{"formula": "monoclinic Si2GeC", "sg": "No. 8", "case": "(010) slab, 3.4 Å thick film", "xc": "GGA-PBEsol", "mean nearest-neighbour (NN) spacing [Å]": 1.938, "film thickness measured between the outermost atomic centers [Å]": 3.529, "closest atom–atom distance [Å]": 1.801}